DFT results

At the PET-OMat-S (machine-learned potential) level, a (100)-oriented Mn4RhCo3 surface [I4/mmm, #139] (6.1 Å thick layer) shows a surface energy σ of 2.26 J/m².
At the HSE06 hybrid DFT level, a (001)-oriented HfNi4P2 surface [P42/mnm, #136] (3.5 Å thick layer) (remark: doubtful: it includes the strain energy of another functional's geometry) shows a surface energy σ of 2.00 J/m².